DFT results

[r2SCAN-D4//ωB97X-D3(BJ)] gas-phase dissociative electron attachment e⁻ + SnH3Ph → SnH2Ph⁻ + H (remark: not checked against measurements): thermodynamic threshold (T = 0 K) = 1.09 eV
[LDA] tetragonal (P42/nmc) Hf0.5Zr0.5O2 with Be on 3.12% of the cation sites and compensating vacancies on 1.56% of the O sites, stress-free, one quasi-random Zr16Hf15BeO63 cell (remark: the same calculation in r2SCAN+rVV10 missed its lab check; the cell is held, and may deform if free): ⟨ε^S⟩, static relative permittivity = 41.7, minimum principal value of the static relative permittivity tensor at fixed strain = 20.5, intermediate principal static dielectric constant (strain-clamped) = 43.4, largest principal static εr at constant strain = 61.2
[PBE0-D3(BJ)] gas-phase reaction ZnMe(OMe) → ZnHMe + HCHO (remark: not checked against measurements): enthalpy of activation at 298 K (one step) = 151.6 kJ mol⁻¹, entropy of activation at 298 K and 1 bar (one step) = -14 J/(mol K)
[r²SCAN] amorphous oxide with a metal composition of In:Ga:Zn = 1:3:6, Zn atom (bonded to 4 O; 3.49 Å from the defect) at an O vacancy holding two H (charge +2; as one H on metal and a hydroxyl; the missing O was bonded to 1 In, 1 Ga and 2 Zn; nearest metals Ga at 1.9 Å, Zn at 2.0 Å, Zn at 2.2 Å, In at 3.1 Å and Ga at 3.5 Å) (remark: not checked against measurements; a learned potential made the glass; without the cell's charged background, about 0.2 eV higher per unit of positive charge; with the core hole its sign may differ): Zn 1s XPS binding energy shift (initial-state approximation) referenced to the mean of all Zn sites in the defect-free film = 0.12 eV, initial-state ΔBE(Zn 1s) vs. the same atom without the defect = 0.02 eV
[PBEsol on r2SCAN+rVV10 geometries] Zn-doped SrTiO₃ perovskite (1 Zn replacing Sr per 4 f.u.), stress-free, space group Pm, pseudocubic axes a ≤ b ≤ c (remark: not checked against measurements): avg. Ti Born effective charge (BEC, aa component) = 6.85 e, ⟨Z*bb⟩ of Ti = 6.40 e, mean titanium Born dynamical charge along c = 5.29 e, avg. O Born effective charge (BEC, aa component) = -3.10 e, ⟨Z*bb⟩ of O = -2.96 e, mean oxygen Born dynamical charge along c = -2.63 e
[HSE06] zinc-blende SiC, hydrogen–vacancy defect pair (Hᵢ–Vac_Si), 3C polytype, charge -1, spin 1, about C3v symmetry, nucleus: Si with 4 C at 1.88 to 1.89 Å, 4.65 Å from the atom with the most spin, mean of 6 alike (remark: the isotropic part lacks core polarization): isotropic part of the ²⁹Si hyperfine tensor = -1.42 MHz, b(²⁹Si) (A∥ = a + 2b) = -0.43 MHz
[HSE06] zinc-blende InSb, sodium atom occupying an indium lattice site (Na_In) (remark: this charge state isn't settled): shortest Na–Sb separation, defect charge 0 = 2.97 Å, off-center distance of the Na dopant, charge state 0 = 0.87 Å, shortest Na–Sb separation, defect charge -1 = 2.86 Å, off-center distance of the Na dopant, charge state -1 = 0.61 Å, shortest Na–Sb separation, defect charge -2 = 3.00 Å, off-center distance of the Na dopant, charge state -2 = 2.45 Å
[ωB97M-V//ωB97X-D3(BJ)] gas-phase dissociative ionization e⁻ + Ru(PhEt)(C4H6) → Ru(C4H6) + PhEt⁺ + 2 e⁻, PhEt: ethylbenzene, ligand: butadiene (remark: not checked against measurements): thermodynamic threshold (T = 0 K) = 11.64 eV
[optB88-vdW//rev-vdW-DF2] dissociation of adsorbed NiI into adsorbed Ni and I on Si-terminated NiSi₂(111) (remark: this method puts whole depositions too far uphill): ΔEr (each adsorbed species calculated separately) = 0.04 eV
[rev-vdW-DF2] SiCl₃I adsorbed on the (111) facet of CoSi₂ with Si as the terminating layer (remark: this method missed its lab check): adsorption energy E_ads (negative = bound) = -0.49 eV, E_f (vs. HCl(g), SiH₄(g), HI(g), H₂(g)) = -3.48 eV
[optB88-vdW//rev-vdW-DF2] CCCCHO on the (10-11) surface of ruthenium (remark: the same calculation in rev-vdW-DF2 missed its lab check): formation energy relative to CH₄(g), H₂O(g) and H₂(g) = 4.44 eV
[DD-PBE0 on HSE06 geometries] HfZrO4 (space group Pc), Ti on Hf's site, polar orthorhombic phase, Hf and Zr in alternate (001) planes, charge -2, spin 1, about C1 symmetry, nucleus: Hf with 7 O at 2.06 to 2.29 Å, 3.53 Å from the atom with the most spin (remark: hardly checked against measurements for such a metal; the isotropic part lacks core polarization): ¹⁷⁷Hf Fermi contact hyperfine interaction = 2.91 MHz, ¹⁷⁷Hf dipolar HFC A_dip (A∥ = A_iso + 2A_dip) = 0.13 MHz
[PBE0-D3(BJ)//ωB97X-D3(BJ)] TiOI → TiI + O (gas phase) (remark: not checked against measurements): D_0 = 6.82 eV
[transition-state theory on RPBE with r2SCAN+rVV10's prefactor] F monomer on Cu(100) (remark: the same calculation in r2SCAN+rVV10 missed its lab check on barriers; only a scale, as the barrier is under 3 kT): hopping rate per path in the easiest direction at 100 °C = 1.4e+11 s⁻¹, hopping rate per path in the easiest direction at 250 °C = 3.1e+11 s⁻¹, hopping rate per path in the easiest direction at 400 °C = 4.9e+11 s⁻¹
[LDA] BaSnO₃ perovskite, (001) film at +3% biaxial strain, space group Fmmm, pseudocubic axes a ≤ b (remark: the same calculation in PBEsol on the r2SCAN+rVV10 structure missed its lab check; its symmetry isn't settled; the gap is narrow, which makes responses unsure): ε∞,aa = 5.12, electronic dielectric constant ε∞ along b = 5.13, ε^∞_cc = 5.01
[HISS] interstitial oxygen near the interface between amorphous HfO₂ and the underlying amorphous InGaZn₄O₇, d = 1.2 Å into a-HfO₂ from interface 1, configuration 2 O at q = +2 and 2 Hf + 1 Zn at q = -2, EF − EV(a-InGaZn₄O₇) = 0, O₂-molecule chemical potential (remark: one site in one model; its depth differs with its charge; not checked against measurements): formation energy of the +2 charge state = -2.50 eV
[LDA] wurtzite ZnO containing 25 at.% beryllium relative to total cations, (0001) film, equibiaxial strain +2%, one SQS realization (Zn₃₆Be₁₂O₄₈), single polarization domain (remark: not checked against measurements): piezoelectric modulus e33 = 1.51 C/m2, piezoelectric modulus e31 = -0.45 C/m2, piezoelectric modulus e15 = -0.36 C/m2, e31,f = -1.19 C/m2
[transition-state theory on optB88-vdW//r2SCAN+rVV10] SiO₂ (amorphous, dried, strained exposed Si, 1.4 free OH/nm²), (dimethylamino)trimethylsilane adsorbed, at a gas pressure of 10 Pa, in a 1.45 nm² simulation cell (remark: not checked against measurements; one patch of a glass that a learned potential made; the slab has a lower form): log10 θeq of the intact molecule at 250 °C, neglecting reactions = 0.0
[CCSD(T)//ωB97X-D3(BJ)] the gas-phase dissociation SeCl(OEt) → Se(OEt) + Cl (remark: not checked against measurements): D_0 = 2.63 eV
[B3LYP-D4/C-PCM] first intermediate in the aqueous cleavage of the Si-O bond of SiF3-OSiH3 (a cluster model of SiO2) by water (helped by ethylenediamine), 3 further explicit waters, etchant at 1 mol/L, associative path; at this point: adduct: Si–O_LG distance (LG: leaving group) = 1.655 Å
[PBE0-D3(BJ)] gas-phase reaction [BMe2(NEtMe)]2 → 2 BMe2(NEtMe) (remark: not checked against measurements): dissociation enthalpy at 298 K = 33.0 kJ mol⁻¹, ΔrS(298 K, 1 bar) = 279 J/(mol K)
[HSE06] α-TeO₂ (space group P4₁2₁2), zirconium atom occupying a tellurium lattice site (Zr_Te) (remark: this charge state isn't settled): shortest Zr–O separation, defect charge -2 = 1.98 Å, off-center distance of the Zr dopant, charge state -2 = 0.16 Å
[r²SCAN] interstitial metal atom, Pb, in organosilicate low-k dielectric (SiCOH) with [CH3]/[Si] = 2/3, q = +1, mean over supercells (remark: the glass is a bond-switching model): Bader charge of Pb in the initial state of the migration = 0.88 e, total magnetization at the starting point of the migration path = 1 μB, closest-atom distance from Pb at the starting site for migration = 2.64 Å, E_strain of the glass (initial state of migration) = 0.47 eV
[RPBE//r2SCAN+rVV10] AlN(0001), with NH2 on three in four of the top Al atoms and NH3 on the rest, after replacing 9.0 NH2 per nm² by Cl, reaction NH2(surface) + 1/2 Cl2(g) → Cl(surface) + 1/2 N2(g) + H2(g), 1.00 nm² cell (remark: not checked against measurements; the polar slab has an unscreened field): integral reaction energy at this coverage, averaged from zero coverage = -0.75 eV
[RPBE on r2SCAN geometries] amorphous Ru₈₀P₂₀ with one Ru atom replaced by Rh, avg. over sites (remark: not checked against measurements; a learned potential made the glass; sites were chosen for an easy hop of the host's atom): Eb(solute–V_Ru), neighbouring pair, positive for attraction = 0.10 eV, hopping barrier to a neighbouring vacant Ru site = 0.84 eV
[r²SCAN] wurtzite AlN with In on 8.33% of the cation sites, (0001) film at -3% biaxial strain, one quasi-random Al44In4N48 cell, single domain (remark: the same calculation in r2SCAN+rVV10 missed its lab check): piezoelectric strain coefficient d33,f of a clamped thin film, normal to the film plane = 2.05 pm/V
[HSE06] monoclinic HfO2 (space group P21/c), C on O's site, charge -1, spin 1/2, on the O site with 4 Hf at a mean 2.20 Å, about C1 symmetry, nucleus: Hf with 6 O at 2.08 to 2.24 Å and 1 C at 2.20 Å, 2.2 Å from the atom with the most spin (remark: this charge is never the stable one; the isotropic part lacks core polarization): ¹⁷⁷Hf Fermi contact hyperfine interaction = -19.3 MHz, ¹⁷⁷Hf dipolar HFC A_dip (A∥ = A_iso + 2A_dip) = -0.76 MHz
[RPBE//PBE0-D3(BJ)] the gas-phase reaction Al(Me-amd)Cl2 → AlCl2 + Me-amd, Me-amd: N,N'-dimethylacetamidinate (remark: not checked against measurements): heat of reaction, ΔH, at 298 K = 435.2 kJ mol⁻¹
[HSE06 (relaxed in HSE06)] O interstitial in amorphous In-Zn-O (In:Zn = 2:1), site that forms a peroxide in charge state 0, with one O bonded to Zn at 2.08 Å and In at 2.18 and 2.44 Å and the other to In at 2.26 and 2.27 Å, EF at the CBM, referenced to ½O₂ (remark: a learned potential made the glass; not checked against measurements, and a related check on crystals missed; one site in one model): energy required to form the defect in charge state 0 = 1.20 eV
[LC-ωPBE-D3(BJ)/SMD//B3LYP-D4] Si–O bond cleavage in Si(OSiH₃)₃-OH (a cluster model of SiO₂) by HF together with H₃O⁺ in aqueous solution, reactants plus 3 explicit H2O, preformed etchant complex conc. 1 M, associative mechanism, alt. to lowest path found (remark: this method missed its lab check): overall free-energy barrier ΔG‡ (25 °C, largest climb from the reactants or any earlier minimum) = 80.5 kJ mol⁻¹
[RPBE] VSi₂ (space group P6₂22), off-center substitutional O at the V site (remark: not checked against measurements): defect formation energy relative to the lowest-energy O site at the V-rich limit where a native defect becomes spontaneous = 2.05 eV, defect formation energy relative to the lowest-energy O site at the Si-rich limit where a native defect becomes spontaneous = 0.00 eV, E_f − E_f,min for O sites at mid-range chemical potentials = 0.00 eV
[LAK on r2SCAN geometries] amorphous In-Ga-Zn oxide (In:Ga:Zn = 1:4:1), O atom (neighbours Ga at 1.89 Å (which has 4 O), Ga at 1.98 Å (4 O), Ga at 1.98 Å (4 O), In at 2.57 Å (5 O); 2.51 Å from the defect) at an O vacancy (charge +2; the missing O was bonded to 2 In and 1 Ga; nearest metals Ga at 2.2 Å, In at 2.5 Å, In at 2.6 Å, Ga at 3.1 Å and In at 3.4 Å) (remark: such values missed their lab check; a learned potential made the glass): ¹⁷O QCC (C_Q) = 3.36 MHz, EFG tensor asymmetry = 0.52